DFT results

Cu1 Zn5 (#189) was studied in r2SCAN+rVV10, with independent particles, where its film extinction coefficient at 365 nm equals 4.39 and its film refractive index at 365 nm equals 1.43.